Calculated properties

- β-Si3N4(10-10) with surface densities of 4.5 nm⁻² for NH2 and 4.5 nm⁻² for NH, band of the rock of NH2 bonded to Si (the higher in wavenumber of 2 such; 2 modes per cell) at the reacting site after the step N-H* + HfCl4 → N-HfCl3* + HCl, A_cell = 1.3 nm²: rev-vdW-DF2 (remark: such values missed their lab check in r2SCAN+rVV10; the product may have lower forms) harmonic vibrational frequency (intensity-weighted average) 913 cm⁻¹